First-principles data

Compound & Symmetry & experiment & Theory & Result \\
\hline
rhombohedral In$_{3}$CrO$_{6}$ & #148 & - & r2SCAN+U+rVV10 & mass density 6.74 g/cm^3; ΔE vs. competing phases 13 meV/atom \\
tetragonal TbTiP & #129 & - & DFT-r2SCAN & mass density 6.92 g/cm^3; ΔE vs. competing phases 15 meV/atom; total DOS at the Fermi energy 0.55 per eV per atom \\
MoFeSr2O6 & I4/m & density 5714 kg/m³ (tetragonal double perovskite) & r2SCAN+U & mass density 5.71 g/cm^3; total DOS at the Fermi energy 0.10 per eV per atom \\
monoclinic Pb$_{7}$Sn$_{8}$NbTe$_{16}$ & #8 & - & r2SCANh & mass density 7.01 g/cm^3; ΔE vs. competing phases 53 meV/atom \\
hexagonal BaPdZn & #194 & - & DFT (LDA) & mass density 7.00 g/cm^3; ΔE vs. competing phases 9 meV/atom; total DOS at the Fermi energy 0.49 per eV per atom \\
trigonal Lu$_{8}$Y$_{7}$MoO$_{24}$ & #164 & - & r2SCAN0 & mass density 7.25 g/cm^3; ΔE vs. competing phases 111 meV/atom \\
rhombohedral Ge$_{3}$Te$_{4}$ & #166 & - & optB88-vdW & mass density 6.10 g/cm^3; ΔE vs. competing phases 40 meV/atom; total DOS at the Fermi energy 0.68 per eV per atom \\
monoclinic YAuTe$_{2}$ & #8 & - & r2SCAN+rVV10 & mass density 7.53 g/cm^3; ΔE vs. competing phases 43 meV/atom; cohesion energy 4.32 eV atom⁻¹ \\